Q: What does r2SCAN give for rhombohedral ZrH2S in R3m?
A: The Vzz at the Zr nucleus is 1.09 ×10²¹ V/m², the asymmetry parameter of the electric field gradient at Zr is 0.00, the modulus of the zirconium nuclear quadrupole coupling e²Qq/h is 4.62 MHz, the position of the highest-frequency peak in the zirconium NQR spectrum is 1.39 MHz, the Vzz at the S nucleus is 2.51 ×10²¹ V/m² and the asymmetry parameter of the electric field gradient at S is 0.00.

Q: What does r2SCAN give for PdAgAu2 in P4/mmm?
A: The density of states at the Fermi energy including spin-orbit interaction is 0.36 per eV per atom.

Q: What does r2SCAN give for tetragonal WMnNi6 in P4/mmm?
A: The plasma frequency is 2.11 eV, the rms band velocity at the Fermi level is 2.51 ×10⁵ m/s, the product of electrical resistivity ρ and carrier mean free path λ is 37.8 ×10⁻¹⁶ Ω m², the minimum plasma frequency is 1.59 eV, the largest principal plasma frequency is 2.32 eV and the figure of merit ρλ along the optimal transport axis is 29.6 ×10⁻¹⁶ Ω m².

Q: What does r2SCAN give for monoclinic AgPdO(AsO4) in C2/c?
A: The partial DOS of Ag 4d states at EF per eV and Ag atom is 0.12, the partial DOS of Pd 4d states at EF per eV and Pd atom is 0.28, the partial DOS of As 4s states at EF per eV and As atom is 0.007, the partial DOS of As 4p states at EF per eV and As atom is 0.011 and the partial DOS of O 2p states at EF per eV and O atom is 0.13.

Task: estimate the r2SCAN+rVV10 result for Cs2AgSbI6 in Fm-3m.
Answer: electron effective mass m* 0.21 mₑ

Q: What does r2SCAN+U give for monoclinic ZnInTiF6 in C2/c?
A: The formation energy from the elements is -2.9 eV atom⁻¹.

Q: What does r2SCAN give for trigonal CaAlOsO6 in P-31c?
A: The density of states at the Fermi energy including spin-orbit interaction is 0.18 per eV per atom and the cohesive energy per atom with spin-orbit coupling (SOC) is 5.58 eV atom⁻¹.

Task: estimate the r2SCAN+rVV10 result for monoclinic AgPtH2Cl8 in C2/m.
Answer: effective mass of electrons along the crystallographic c axis 1.1 mₑ, effective electron mass in the b direction 5.8 mₑ and electron mass parallel to the a-axis 12 mₑ

Q: What does r2SCAN give for orthorhombic KBaAsO4 in Pnma?
A: The Vzz at the K nucleus is 1.08 ×10²¹ V/m², the asymmetry parameter of the electric field gradient at K is 0.16, the modulus of the potassium nuclear quadrupole coupling e²Qq/h is 1.58 MHz, the position of the highest-frequency peak in the potassium NQR spectrum is 0.792 MHz, the Vzz at the Ba nucleus is -8.68 ×10²¹ V/m² and the asymmetry parameter of the electric field gradient at Ba is 0.81.

Task: estimate the r2SCAN result for tetragonal YbCoIn5 in P4/mmm.
Answer: ρλ along the worst axis 28.0 ×10⁻¹⁶ Ω m²

Q: What does r2SCAN+U shifted to the HSE06 gap give for β-cobalt tetraborate?
A: The direct optical absorption onset E_onset at 1 μm⁻¹ is 5.31 eV, the calculated E_onset − Eg is 0.19 eV, the direct optical absorption onset E_onset at 10 μm⁻¹ is 6.32 eV, the α at 589 nm (direct transitions only) is 0.00 per μm and the ideal solar cell efficiency for a 0.5 μm thick absorber with direct absorption only is 0.0 %.

Task: estimate the r2SCAN result for orthorhombic Ba4YSbO8 in Cmmm.
Answer: electron mass parallel to the a-axis 0.49 mₑ, effective mass of electrons along the crystallographic c axis 0.50 mₑ and effective electron mass in the b direction 0.80 mₑ

Q: What does r2SCAN give for K2SmTbO4 in P2/m?
A: The first-neighbor distance r(Tb–O) is 2.32 Å, the first-neighbor distance r(Sm–O) is 2.36 Å and the first-neighbor distance r(K–O) is 2.79 Å.

Q: What does r2SCAN+rVV10 give for Cs6Te2Se in Immm?
A: The formation energy from the elements is -1.3 eV atom⁻¹.

Task: estimate the r2SCAN result for triclinic magnesium pyroborate.
Answer: calculated minimum direct band gap 6.13 eV

Q: What does r2SCAN give for ZrNbB4 in Immm?
A: The g(EF) is 0.24 per eV per atom.